PBEsol run on Si: silicon with 3 Si and 1 H added, in charge state +1, structure ba0671 finished: energy change from the start = 3.35 eV